At the PBEsol0 level, Ar (space group Fm3̄m, #225) (at 4 GPa) shows a calculated band gap of 11.42 eV. In the lab, Ar (solid, Fm-3m) at ambient pressure shows a band gap of 14.17 eV (Wannier exciton series limit, exciton absorption spectra). According to hybrid DFT (HSE06), Cu₃Ni₂AgIn₂ (space group R3m, #160) has a calculated band gap of 0.00 eV. At the AM05 level, Mg₃Lu₄Al (space group P4/mmm, #123) (using the Mg₃Sc₄Al cell parameters) shows a calculated band gap of 0.00 eV. At the HSE06+D3(BJ) level, C₁₀H₂₀N₆NiO₈S₂ (space group P1̄, #2) (at 1 GPa) (remark: doubtful: the cell isn't fully relaxed) shows a calculated band gap of 3.67 eV.